Simulation summary

crystal & space group & case & method & remark & result \\
\hline
F on O's site in amorphous In-Ga-Zn oxide (In:Ga:Zn = 3:1:2) & - & at an O site originally bonded to In at 2.09 Å, In at 2.10 Å, In at 2.15 Å & DD-PBE0 & a learned potential made the glass; not checked against measurements; one site in one model & reaction energy Er for occupying the vacant O site from ½F₂ (charge state going from 0 to +1, electron chemical potential at the CBM, negative if downhill) -4.18 eV; reaction energy Er for occupying the vacant O site from ½F₂ (charge state going from +2 to +1, electron chemical potential at the CBM, negative if downhill) -4.03 eV \\
Al(111)/w-Ga₀.₆₇Sc₀.₃₃N(0001)/Al(111) capacitor in short circuit & - & 8 cation planes thick, ordered alloy with zigzag chains of the rarer cation, fcc Al strained to fit the film, single domain & r²SCAN+rVV10 & not checked against measurements & lower principal value of the electrode's lattice-mismatch strain when fitted to the film (positive if stretched) 1.6 %; max. principal electrode strain for lattice matching to the film (tensile > 0) 1.6 % \\
nitrogen migration along a Σ5 [001](310) symmetric tilt grain boundary of bcc-Mo & - & - & RPBE & the same calculation in r2SCAN missed its lab check & Q along [001] (formation + migration) 1.03 eV; Q along [13̄0] (formation + migration) 1.12 eV; change in diffusion activation energy from bulk to boundary (direction of lowest activation energy) 0.34 eV; activation enthalpy of s·δ·Dgb relative to volume diffusion, lowest-energy direction -1.35 eV \\
isolated neutral P–I atom pair & - & lowest electronic state found, classical scattering by the repulsive part of the potential, by centre-of-mass energy & scalar-relativistic PBE0 & not checked against measurements & diffusion cross section at 100 eV 4.52 Å²; diffusion cross section at 300 eV 2.62 Å²; diffusion cross section at 1000 eV 1.32 Å²; diffusion cross section at 3000 eV 0.627 Å² \\
wurtzite AlN in which Be replaces 4.17% of the cations and O replaces 4.17% of the anions & - & stress-free, one quasi-random Al46Be2N46O2 cell & r²SCAN+rVV10 & - & mean Bader charge on Al atoms 2.50 e; mean Bader charge on Be atoms 1.73 e; mean Bader charge on N atoms -2.50 e; mean Bader charge on O atoms -1.77 e \\
TiSi₂ & Fddd & Sᵢ defect, most stable site, S takes a site of Si and pushes that atom out, S next to 5 Ti and 4 Si, host Si displaced off the lattice sites, S taken from H2S with release of H2 & RPBE on rescaled r²SCAN geometries & not checked against measurements & solution energy without ZPE correction 2.79 eV; E_sol incl. r2SCAN ZPE 2.71 eV \\
isolated neutral Si–Zr atom pair & - & lowest electronic state found, relative to the separate atoms & scalar-relativistic r²SCAN & not checked against measurements; r2SCAN's free Zr atom has a configuration that isn't the lowest in CCSD(T) & interatomic potential at 0.9 Å 166.9 eV; interatomic potential at 1 Å 109.8 eV; interatomic potential at 1.1 Å 71.33 eV; interatomic potential at 1.2 Å 45.86 eV; interatomic potential at 1.3 Å 29.06 eV; interatomic potential at 1.4 Å 18.24 eV \\
cyclo[CH(O)CH₂CH₂CHCHCH₂CH₂CH]* on Cu(111) & - & - & optB88-vdW//rev-vdW-DF2 & the same calculation in rev-vdW-DF2 missed its lab check & formation energy E_f with respect to gaseous H₂O, CH₄ and H₂ 7.97 eV \\